Q: What does r2SCAN give for Ti6CO2 (space group P-31m)?
A: The unit-cell parameter a is 5.193 Å and the lattice parameter c is 4.792 Å.